Computed values

At the TASK level, oxygen vacancy (V_O) close to the interface between amorphous Y₂O₃ and amorphous SiO₂ (2-coordinated site (all Si) in amorphous SiO₂, 3.0 Å away from interface 1) (remark: one site in one model; shallow levels aren't counted; a nearby site is lower; a lower state of another sort isn't counted; includes a wider rearrangement of the stack) shows an equilibrium charge state for EF = E_VBM of a-Y₂O₃ of 2 e and a stable charge state at the CBM of amorphous Y₂O₃ of 0.00 e.